{"formula": "Sr2IrGa2", "sg": "C2/m, monoclinic", "xc": "hybrid DFT (HSE06)", "average DOS within approximately ±0.4 eV of the Fermi level [states/eV per atom]": 0.534}
{"formula": "Ti2PdCu2", "sg": "P4/nmm, tetragonal", "case": "neutral vacancy on the titanium sublattice (10-fold site), 40-atom host supercell", "xc": "r2SCAN+D3(BJ)", "average DOS within approximately ±0.4 eV of the Fermi level [states/eV per atom]": 0.551}
{"formula": "Sc4Ir2Pt", "sg": "R-3m, rhombohedral", "case": "neutral vacancy on the scandium sublattice (11-fold site), 28-atom host supercell", "xc": "DFT (r2SCAN)", "average DOS within approximately ±0.4 eV of the Fermi level [states/eV per atom]": 0.539}
{"formula": "NaHf3O6", "sg": "Cm, monoclinic", "xc": "DFT (r2SCAN)", "average DOS within approximately ±0.4 eV of the Fermi level [states/eV per atom]": 0.303}
{"formula": "Ta2Si", "sg": "Pnma, orthorhombic", "xc": "DFT-LDA", "average DOS within approximately ±0.4 eV of the Fermi level [states/eV per atom]": 0.372}
{"formula": "SrHf3As4", "sg": "P63/mmc", "xc": "DFT (PBEsol)", "average DOS within approximately ±0.4 eV of the Fermi level [states/eV per atom]": 0.350}
{"formula": "PdZn7", "sg": "Fm-3m, cubic", "xc": "MS1", "average DOS within approximately ±0.4 eV of the Fermi level [states/eV per atom]": 0.239}
{"formula": "TaNbIn", "sg": "I4mm", "case": "neutral Nb-on-Ta antisite, 27-atom cell", "xc": "r2SCAN+SOC", "average DOS within approximately ±0.4 eV of the Fermi level [states/eV per atom]": 0.752}
{"formula": "PdNi4In", "sg": "F-43m, cubic", "case": "cadmium at the indium position, sublattice concentration 1/4", "xc": "hybrid DFT (HSE06)", "average DOS within approximately ±0.4 eV of the Fermi level [states/eV per atom]": 0.596}
{"formula": "Mo3VSe4Te4", "sg": "P1", "case": "neutral Te vacancy (site 3 of 4), 24-atom cell", "xc": "DFT (r2SCAN)", "average DOS within approximately ±0.4 eV of the Fermi level [states/eV per atom]": 0.328, "spin polarisation in the vicinity of the Fermi level [%]": -14.70, "net spin magnetization integrated over the cell [μB]": 1.475, "maximum site-projected spin moment [μB]": 0.970}
{"formula": "Cd2YAg", "sg": "Imm2, orthorhombic", "xc": "DFT-LDA", "average DOS within approximately ±0.4 eV of the Fermi level [states/eV per atom]": 0.438}
{"formula": "NbCoAl5", "sg": "P4/mmm", "case": "neutral Al vacancy (11-fold site), 28-atom cell", "xc": "TM", "average DOS within approximately ±0.4 eV of the Fermi level [states/eV per atom]": 0.448}
{"formula": "Zr4Sn", "sg": "Imma, orthorhombic", "case": "yttrium at the zirconium position (11-fold site), dopant: Y, 6.25%", "xc": "r2SCAN+D3(BJ)", "average DOS within approximately ±0.4 eV of the Fermi level [states/eV per atom]": 1.040}
{"formula": "Cu3P", "sg": "P6_3cm, hexagonal", "case": "tin at the phosphorus position, sublattice concentration 1/6", "xc": "optB88-vdW", "average DOS within approximately ±0.4 eV of the Fermi level [states/eV per atom]": 0.185}
{"formula": "CoCuAl", "sg": "F-43m, cubic", "xc": "DFT (PBEsol)", "average DOS within approximately ±0.4 eV of the Fermi level [states/eV per atom]": 1.128}
{"formula": "hcp Ru", "sg": "P6_3/mmc, hexagonal", "case": "substitutional hafnium, sublattice concentration 1/36", "xc": "DFT (r2SCAN)", "average DOS within approximately ±0.4 eV of the Fermi level [states/eV per atom]": 0.808}
{"formula": "Ba2Zn4InGe3", "sg": "P-4m2, tetragonal", "case": "neutral vacancy on the zinc sublattice (site 1 of 3), 30-atom host supercell", "xc": "DFT (r2SCAN)", "average DOS within approximately ±0.4 eV of the Fermi level [states/eV per atom]": 0.315}
{"formula": "ordered Ba0.5Sr1.5Zn", "sg": "P4mm, tetragonal", "case": "potassium at the strontium position (13-fold site), sublattice concentration 1/12", "xc": "DFT (r2SCAN)", "average DOS within approximately ±0.4 eV of the Fermi level [states/eV per atom]": 0.893}
{"formula": "Pt5AlSn", "sg": "P4/mmm", "case": "neutral Pt-on-Sn antisite, 28-atom cell", "xc": "DFT (PBEsol)", "average DOS within approximately ±0.4 eV of the Fermi level [states/eV per atom]": 0.664}
{"formula": "rocksalt TaC", "xc": "N12-SX", "average DOS within approximately ±0.4 eV of the Fermi level [states/eV per atom]": 0.233}
{"formula": "NbRuN", "sg": "P4/nmm, tetragonal", "xc": "GAM", "average DOS within approximately ±0.4 eV of the Fermi level [states/eV per atom]": 0.740}
{"formula": "RhCo2NiAl4", "sg": "R-3m, rhombohedral", "case": "lead at the aluminum position (8-fold site), dopant: Pb, 25%", "xc": "HSE03", "average DOS within approximately ±0.4 eV of the Fermi level [states/eV per atom]": 0.228, "spin polarisation in the vicinity of the Fermi level [%]": 15.62, "net spin magnetization integrated over the cell [μB]": 3.072, "maximum site-projected spin moment [μB]": 1.704}
{"formula": "ZrTi2MoZn2", "sg": "Cmmm, orthorhombic", "xc": "hybrid DFT (HSE06)", "average DOS within approximately ±0.4 eV of the Fermi level [states/eV per atom]": 0.648, "isotropic shear modulus μ (Hill approximation) [GPa]": 50.82, "Hill Young's modulus EH [GPa]": 134.0, "largest normal-mode wavenumber at the simulation cell's Brillouin-zone center [cm-1]": 255.9, "energy relative to the composition-weighted average of Ti3MoZn2 and Zr3MoZn2 in their Cmmm forms [meV atom⁻¹]": 48.70, "Poisson's ratio (Voigt–Reuss–Hill average)": 0.318}
{"formula": "CaMn4Al8", "sg": "Immm, orthorhombic", "case": "neutral vacancy on the aluminum sublattice (14-fold site), 26-atom host supercell", "xc": "hybrid DFT (HSE06)", "average DOS within approximately ±0.4 eV of the Fermi level [states/eV per atom]": 0.384, "spin polarisation in the vicinity of the Fermi level [%]": -35.69, "net spin magnetization integrated over the cell [μB]": 25.02, "maximum site-projected spin moment [μB]": 3.499}